{"formula": "MgHgSi2As4", "sg": "I-4, tetragonal", "case": "valence-band holes", "xc": "r²SCAN with spin–orbit coupling", "remark": "The undoped crystal's own electrons and holes change the coefficient by 10 μV/K or more up to 10¹⁸ per cm³ at 900 K, and the second set's often at heavier doping and lower temperature too. Those values hang on the gap, and on giving electrons and holes the same relaxation time. r2SCAN usually makes a gap too narrow. HSE06 gives these bands a gap of 1.46 eV", "Seebeck coefficient at 900 K (doping 1e+18 per cm³) [μV/K]": 710, "Seebeck coefficient at 900 K (doping 1e+19 per cm³) [μV/K]": 528, "Seebeck coefficient at 900 K (doping 1e+20 per cm³) [μV/K]": 335, "Seebeck coefficient at 900 K (doping 1e+21 per cm³) [μV/K]": 159}
{"formula": "AgCd2GaTe4", "sg": "I-42m", "case": "electrons", "xc": "HSE06 with spin–orbit coupling", "highest power factor over relaxation time (300 K) [×10¹⁰ W/(m K² s)]": 1.2, "highest power factor over relaxation time (600 K) [×10¹⁰ W/(m K² s)]": 3.3, "highest power factor over relaxation time (900 K) [×10¹⁰ W/(m K² s)]": 9.7}